{"formula": "CoSi", "sg": "C2/m, monoclinic", "xc": "DFT (r2SCAN)", "Debye temperature (elastic) [K]": 636.2, "observed": "CoSi (B20, P213): Debye temperature = 625 K (from elastic constants)"}
{"formula": "MnAl2TiO6", "sg": "R3", "xc": "MACE-MPA-0 (machine-learned potential)", "remark": "not the ground state", "volume per atom [Å3/atom]": 9.9}
{"formula": "MoS3", "sg": "Pnma, orthorhombic", "xc": "M06-2X", "calculated minimum direct energy gap [eV]": 3.938}
{"formula": "RuGaH6", "sg": "R-3, rhombohedral", "xc": "SevenNet-l3i5 (machine-learned potential)", "remark": "doubtful: the cell is unstable against strain in DFT", "C44 [GPa]": 6.23, "Poisson's ratio from the Hill-averaged bulk and shear moduli": 0.164, "longitudinal wave velocity of the polycrystalline aggregate [km s⁻¹]": 2.389, "transverse sound velocity vt of the polycrystalline aggregate [km s⁻¹]": 1.514, "Debye temperature (elastic) [K]": 234.6}
{"formula": "FeNi5As", "sg": "P4/mmm, tetragonal", "case": "under 5 GPa", "xc": "DFT (PBEsol)", "volumetric strain [%]": -2.397}
{"formula": "IrCuAl", "sg": "Imma, orthorhombic", "xc": "MS-PBEl", "density of electronic states g(E) within roughly 0.2 eV on either side of the Fermi level [states/eV per atom]": 0.538}
{"formula": "Hf6VSb2", "sg": "P-62m", "case": "at 6 GPa", "xc": "hybrid DFT (HSE06)", "calculated band gap [eV]": 0.00}
{"formula": "Li2MgI4", "sg": "Cmmm", "xc": "hybrid DFT (HSE06)", "crystallographic density Dx [g/cm^3]": 4.202, "average nearest-neighbor distance [Å]": 2.942, "lattice parameter a [Å]": 8.549, "lattice parameter b [Å]": 12.01, "c-axis length [Å]": 4.202, "average distance from the I site to the atoms in its nearest-neighbour shell [Å]": 2.974}
{"formula": "CoNb2O6", "sg": "P42/mnm, tetragonal", "xc": "DFT (PBEsol)", "net magnetization [μ_B/atom]": 0.33}
{"formula": "Sr2ScAuS6", "sg": "Fm-3m, cubic", "xc": "BEEF-vdW", "density of electronic states g(E) within roughly 0.2 eV on either side of the Fermi level [states/eV per atom]": 0.646}
{"formula": "La4Zn2In", "sg": "R-3m", "xc": "SG4", "density of electronic states g(E) within roughly 0.2 eV on either side of the Fermi level [states/eV per atom]": 1.044}
{"formula": "GeI3", "sg": "R-3", "case": "on the lattice of SiI3", "xc": "DFT-LDA", "calculated minimum direct energy gap [eV]": 1.885}
{"formula": "HfZrIr2Co2Cd2", "sg": "P-4m2, tetragonal", "case": "in the unit cell of HfZrIr2Co2In2", "xc": "DFT (PBEsol)", "calculated band gap [eV]": 0.00}
{"formula": "CeWO4", "sg": "C2/c, monoclinic", "xc": "DFT (PBEsol)", "volume per atom [Å3/atom]": 12.7}
{"formula": "Zn8Sn", "sg": "I4/mmm, tetragonal", "case": "in the unit cell of Cu8Sn", "xc": "DFT (r2SCAN)", "bulk modulus B0 [GPa]": 220}
{"formula": "GaAs", "sg": "P63/mmc, hexagonal", "xc": "GFN1-xTB (tight binding)", "bulk modulus B0 [GPa]": 65, "observed": "GaAs (F-43m): bulk modulus = 76.9 GPa"}